Computed values

Compound; Symmetry; Method; Reuss bulk modulus at 300 K by r2SCAN [GPa]
tetragonal Cu2ZrHf; P4mm, no. 99; r2SCAN, Reuss's bound at 300 K; 123.9